## *H2O + *I → *HI + *OH on Mo(111)
optB88-vdW//rev-vdW-DF2 results
remark: the same calculation in rev-vdW-DF2 missed its lab check
activation barrier with respect to the separately adsorbed reactants: 1.46 eV

## Si (elemental silicon) (No. 227), in hydrostatic tension
r²SCAN results
smallest silicon–silicon separation at maximum stress between atoms that were neighbours at zero strain: 2.69 Å
maximum Si-Si distance at maximum stress among pairs that are neighbors at zero strain: 2.69 Å

## gas-phase reaction Hf(NMe2)(OMe)3 → HfH(OMe)3 + MeN=CH2
PBE0-D3(BJ) results
imaginary frequency of the transition state (absolute value): 210 cm^-1
TS C-H bond distance (cleaving bond): 1.911 Å
TS Hf-N bond distance (cleaving bond): 2.388 Å
forming Hf-H bond length in the transition state: 1.936 Å

## AlN(10-10) passivated with NH2 on Al and H on N, one on each top-layer atom, reaction N-H* + AlEt3 → N-AlEt2* + C2H6 (first ligand exchange), 0.93 nm² cell
RPBE//r²SCAN+rVV10 results
remark: not checked against measurements
E_ads before reaction (negative = bound): -0.02 eV
overall reaction energy, from separated reactants to separated products: -1.16 eV
energy change from the separated reactants to the separated products, at the energetically preferred site found: -1.25 eV
pre-desorption reaction energy, from separated reactants to adsorbed products: -0.96 eV
ΔE_des of the gaseous product: -0.20 eV

## reaction Ru(CH2CHCHCH2)(PhEt)(g) + 8 CH3OH(g) → Ru(s) + 8 CO(g) + 12 CH4(g), PhEt: ethylbenzene
r²SCAN+rVV10//rev-vdW-DF2 results
remark: this method missed its lab check, putting depositions too far uphill
reaction energy (electronic): -0.27 eV
thermodynamic driving force as ΔG of reaction at 200 °C, each gas at 1 bar: -8.78 eV
thermodynamic driving force as ΔG of reaction at 300 °C, each gas at 1 bar: -10.30 eV
thermodynamic driving force as ΔG of reaction at 400 °C, each gas at 1 bar: -11.81 eV

## Cu (copper) (No. 225), unsupported 0.62-nm-thick nanosheet with (111) faces, made, 3 atomic layers, with 9 O atoms/nm² adsorbed in an ordered layer on the top face, 300 K, current along [1-21]
r²SCAN results
remark: not checked against measurements; magnetic here, unlike the bulk, perhaps spuriously; functionals differ widely on its moments
ballistic-limit G/W: 6.50 G₀/nm
ballistic conductance per unit cross-sectional area: 0.813 ×10¹⁵ S/m²
ballistic conductance per unit area normalised by its bulk value: 0.721
conductivity normalised by its bulk value at the same constant τ: 0.441
majority-spin fraction of the ballistic conductance: 58 %
ballistic conductance normalized to the clean-film value in the same crystallographic direction: 0.683

## gas-phase dissociative electron attachment e⁻ + Mo(NtBu)2Me → Mo(NtBu)2⁻ + CH3
PBE0-D3(BJ)//ωB97X-D3(BJ) results
remark: not checked against measurements
thermodynamic threshold energy at 0 K: 1.60 eV

## C on O's site in a stack of monoclinic HfO2(010) between W(110) electrodes with 5.6 more O per nm², 1.5 Å from the electrode's outer plane at interface 1, at a site bonded to 2 Hf + 2 W, 9.4×10¹³ per cm²
LAK results
remark: one site in one model
electrons donated by the defect to the electrode (Bader): -0.50
charge state of the C atom by Bader charge partitioning: -1.75 e

## B-ditantalum pentoxide (No. 15), substitutional Sb on the Ta site
r²SCAN results
shortest Sb–O bond length, q = +1: 1.94 Å
Sb off-site displacement, q = +1: 0.17 Å
shortest Sb–O bond length, q = 0: 1.91 Å
Sb off-site displacement, q = 0: 0.10 Å
shortest Sb–O bond length, q = -2: 1.99 Å
Sb off-site displacement, q = -2: 0.12 Å

## α-quartz SiO2 (P3221), interstitial Ir, net spin 1 μB at charge 0 and 0 μB at charge -1
DD-r²SCAN results
remark: such barriers missed their lab check, and real ones can be far lower
ΔEb for electron capture, q = 0 (classical, from potential energy curves along the configuration coordinate): 1.70 eV
Marcus barrier height for electron trapping at the defect with charge 0: 0.71 eV

## gaseous BH(PH3), name: hydrido(phosphine)boron
ωB97M-V without VV10//ωB97X-D3(BJ) results
remark: not checked against measurements
static electronic polarizability (αxx + αyy + αzz)/3: 7.77 Å3

## pristine m-ZrO2(-111) after substitution of S for 0.8 O/nm², 1.33 nm² cell
r²SCAN+rVV10 results
highest occupied state of the slab's upper half relative to the vacuum level: -6.90 eV
conduction band edge of the slab's upper half on the absolute (vacuum) scale: -3.02 eV

## interstitial oxygen in amorphous indium gallium zinc oxide (In:Ga:Zn = 5:1:3), at a site where it rests at charge 0 as a peroxide ion, with O bonded to Ga at 2.03 Å, Zn at 2.14 Å, In at 2.37 Å, and O bonded to Zn at 2.13 Å, Zn at 2.21 Å, In at 2.31 Å
HSE results
remark: a learned potential made the glass; not checked against measurements, and a related check on crystals missed; a single hole may be bound too weakly; one site in one model
(1−/0) thermodynamic transition level below the conduction band edge: 0.34 eV
(2−/1−) thermodynamic transition level below the conduction band edge: 0.93 eV
acceptor ionization energy (1−/0): 1.80 eV
(2−/1−) thermodynamic transition level above the valence band edge: 1.21 eV

## amorphous HfO2 with 6.7 OH per nm², reaction O-H* + MoCl5 → O-MoCl4* + HCl at a full inhibitor layer of butanethiol (bound by BuSH + OH* → C4H9S* + H2O; 3.3 per nm²), 1.19 nm² cell
HSE06-D3(BJ)//r²SCAN+rVV10 results
remark: not checked against measurements; one patch of a glass that a learned potential made
energy of the separated products relative to the separated reactants: -0.05 eV

## Sc/Ta co-doped tetragonal Hf0.5Zr0.5O2 (P42/nmc) with 3.12% Sc and 3.12% Ta on the cation sites, stress-free, one quasi-random Hf15Zr15ScTaO64 cell
r²SCAN+rVV10 results
average Bader charge per Sc atom: 2.14 e
average Bader charge per Hf atom: 2.74 e
average Bader charge per Zr atom: 2.70 e
average Bader charge per Ta atom: 3.01 e
average Bader charge per O atom: -1.36 e

## 3C-SiC (F-43m), Li on Si's site
HSE results
remark: a charge may not be stable
(3−/2−) thermodynamic transition level above the valence band edge: 2.16 eV
(3−/2−) thermodynamic transition level below the conduction band edge: 0.06 eV

## bixbyite diindium trioxide, substitutional Fe on the In site, in its lowest form at each charge
HSE results
remark: not checked against measurements
relaxation volume at charge +1, Fermi level at the top of the valence band: -7.7 Å3
relaxation volume for q = +1, EF at the CBM: -1.8 Å3

## substrate-free TiO2 film (tetragonal rutile, P42/mnm) with (101) orientation and 6 layers of cations, 2×1 cell, with 5 HF taken up on each face per 50 Å² cell
PBEsol on r²SCAN+rVV10 geometries results
remark: not checked against measurements; these methods wrongly put other TiO2 phases below rutile
E_rel (refs. bulk P42/mnm rutile and free HF, 0 K): -284.3 meV per cation

## OH-covered a-InGaZnO4 with 6.9 OH nm⁻², reaction O-SiH2(NEt2)* + H2O → O-SiH2(OH)* + HNEt2 (co-reactant's ligand exchange; following O-H* + SiH2(NEt2)2 → O-SiH2(NEt2)* + HNEt2; the grafted Si is bonded to one O of the surface), 1.16 nm² cell
r²SCAN+rVV10 results
remark: one patch of a glass that a learned potential made
zero-point vibrational energy (ZPVE) correction to the barrier height, measured from the adsorbed state: 0.05 eV
zero-point energy correction to the transition-state energy relative to the separated reactants: 0.17 eV
change in the pre-reaction adsorption energy on including ZPE: 0.11 eV
ΔE_ZPE of the overall reaction, from separated reactants to separated products: 0.09 eV

## amorphous Ta36Si24N40, melt-quenched, atoms at rest
r²SCAN + Kubo-Greenwood on PBEsol geometries results
remark: this method missed its lab check on glasses; the true value may be far higher, owing to localization; such Si-rich glasses come out far too low; a learned potential made the glass
residual resistivity: 348 micro-ohm cm

## the gas-phase dissociation BMe(OEt) → BMe + OEt
PBE0-D3(BJ)//ωB97X-D3(BJ) results
remark: not checked against measurements; a structure keeps a stray imaginary mode
bond cleavage energy at 0 K: 4.78 eV

## 3C-SiC (F-43m) with N on 3.12% of the Si sites (1.5×10²¹ cm⁻³), periodic array of neutral dopants, at the undoped r2SCAN lattice, site symmetry 3m, no spin-orbit coupling
TASK on r²SCAN geometries results
remark: not checked against measurements; the valence band edge is ill-defined
theoretical VBM-referenced mean energy of the in-gap impurity band (IB) for minority spin: 0.40 eV
theoretical lower edge of the minority-spin impurity band in the gap relative to the VBM: 0.08 eV
theoretical energy above Ev of the top of the minority-spin impurity band in the band gap: 0.62 eV
percentage occupancy of the spin-down (minority) impurity band in the gap: 100 %
proportion of the impurity-induced minority-spin gap states residing on nitrogen: 20 %
combined contribution of the sites adjacent to the N dopant to the spin-minority defect band in the gap: 26 %

## the reaction TiF* → Ti* + F* on Al-terminated γ-TiAl(110)
harmonic transition-state theory on RPBE//rev-vdW-DF2 results
300 °C reverse rate constant per site at unit coverages, log10(k/s⁻¹): 11.1

## O vacancy with one H inside, in amorphous InGaO (cation ratio In:Ga = 1:5)
HISS results
remark: a learned potential made the glass; not checked against measurements; some of its traps are shallow in r2SCAN, and may ionise in a larger cell
site-to-site standard deviation of the +1/-1 thermodynamic transition level: 0.31 eV
std. dev. of ε(+1/-1) across sites, each charge state taken after any hop to lower energy: 0.33 eV